gaseous Fe(CO)3(NCMe), name: (acetonitrile)tricarbonyliron / ωB97X-D3(BJ) / centre-to-ligand Fe–C distance: 1.840 Å / Fe–N distance: 2.005 Å / C-Fe-C bond angle: 98 degrees / C-Fe-N bond angle: 119 degrees
gaseous FeMe2, name: dimethyliron / ωB97X-D3(BJ) / centre-to-ligand Fe–C distance: 2.035 Å / C-Fe-C bond angle: 173 degrees